Computed values

At the HSE06 level, Y4N3 (space group Pm-3m) shows a density of states within about 0.4 eV of the Fermi energy of 0.288 states/eV per atom.

According to r2SCAN, the neutral point defect V$_{\mathrm{Al}}$ (5-fold site) in Al$_{3}$GaZn$_{4}$La$_{2}$ (space group P$\bar{4}$m2) (30 atoms per supercell) has a density of states within about 0.4 eV of the Fermi energy of 0.375 states/eV per atom.

At the optB88-vdW level, ZrHf$_{2}$Sc$_{3}$N$_{6}$ (space group C2/m) shows a density of states within about 0.4 eV of the Fermi energy of 0.247 states/eV per atom.

At the rev-vdW-DF2 level, the neutral point defect V$_{\mathrm{Hf}}$ (14-fold site) in Zr$_{2}$Hf$_{2}$O (space group P4/mmm) (40 atoms per supercell) shows a density of states within about 0.4 eV of the Fermi energy of 0.832 states/eV per atom.

According to HISS, AlAuSc (space group P$\bar{6}$2c) has a density of states within about 0.4 eV of the Fermi energy of 0.321 states/eV per atom.

At the vdW-DF2 level, Pt$_{4}$Rh (space group I4/m) shows a density of states within about 0.4 eV of the Fermi energy of 1.836 states/eV per atom.

At the r2SCAN level, a neutral C vacancy in LaRu2Zn2C (space group P4/mmm) (24-atom cell) shows a density of states within about 0.4 eV of the Fermi energy of 0.637 states/eV per atom.

At the rev-vdW-DF2 level, PtSeTe (space group C2/m) shows a density of states within about 0.4 eV of the Fermi energy of 0.367 states/eV per atom.

According to optB88-vdW, the point defect Ru$_{\mathrm{Fe}}$ (next to 8 Fe and 4 Ge) in ordered Fe$_{3}$Ge$_{0.5}$Si$_{0.5}$ (space group P4/mmm) (substitution level 1/24) has a density of states within about 0.4 eV of the Fermi energy of 0.952 states/eV per atom, a DOS spin polarization near E$_{F}$ of -46.97 %, a net spin magnetic moment per cell of 48.35 Bohr magnetons and a max. atomic spin moment m$_{s}$ of 2.133 Bohr magnetons.

According to r2SCAN, a neutral Fe-on-Mg antisite in MgFe2 (space group P63/mmc) (36-atom cell) has a density of states within about 0.4 eV of the Fermi energy of 0.711 states/eV per atom, a DOS spin polarization near E$_{F}$ of -51.91 %, a net spin magnetic moment per cell of 62.65 Bohr magnetons and a max. atomic spin moment m$_{s}$ of 3.142 Bohr magnetons.

According to rMS-RPBEl, the point defect In$_{\mathrm{Sn}}$ (next to 4 Au and 2 Sb) in Sn$_{3}$AuSb$_{2}$ (space group I4/mmm) (substitution level 1/15) has a density of states within about 0.4 eV of the Fermi energy of 0.469 states/eV per atom.

At the HSE06 level, the point defect Sc$_{\mathrm{Hf}}$ in Hf$_{2}$Ge (space group I4/mcm) (substitution level 1/16) shows a density of states within about 0.4 eV of the Fermi energy of 0.342 states/eV per atom.

According to r²SCAN+rVV10, the point defect Re$_{\mathrm{Mn}}$ in MnCu$_{4}$Te$_{4}$ (space group I$\bar{4}$2m) (substitution level 1/4) has a density of states within about 0.4 eV of the Fermi energy of 0.376 states/eV per atom, a DOS spin polarization near E$_{F}$ of 35.79 %, a net spin magnetic moment per cell of 12.35 Bohr magnetons and a max. atomic spin moment m$_{s}$ of 4.176 Bohr magnetons.

According to LDA, a neutral Se vacancy (site 2 of 3) in La8Ge3Se5 (space group R-3m) (32-atom cell) has a density of states within about 0.4 eV of the Fermi energy of 0.408 states/eV per atom.

At the r²SCAN+D3(BJ) level, plutonium triiodide (space group Cmcm) (remark: doubtful) shows a density of states within about 0.4 eV of the Fermi energy of 0.627 states/eV per atom and a DOS spin polarization near E$_{F}$ of 99.88 %.

At the SCAN+rVV10 level, Ti$_{3}$SiCN (space group P$\bar{3}$m1) shows a density of states within about 0.4 eV of the Fermi energy of 0.323 states/eV per atom.